{"formula": "SnO2", "sg": "P42/mnm, no. 136", "case": "lattice parameters set to RuO2 values", "xc": "DFT-PBE", "minimum optical phonon frequency ω_min at the Γ point (imaginary modes negative) [cm-1]": -158.1}
{"formula": "Pt4GeSi3", "sg": "Pm", "case": "-1.5% uniaxial strain along [010]", "xc": "MACE-MPA-0 (machine-learned potential)", "cell volume per atom [A^3/atom]": 15.5}
{"formula": "Sn2VS6", "sg": "P-3m1, no. 164", "xc": "r²SCAN+D3(BJ)", "remark": "doubtful: it includes the strain energy of another functional's geometry", "formation energy from the elements [eV per atom]": -0.70}
{"formula": "MoVZrSi6", "sg": "P2, no. 3", "case": "-0.8% (001) biaxial strain", "xc": "PET-MAD-S 1.6 (machine-learned potential)", "cell volume per atom [A^3/atom]": 13.8}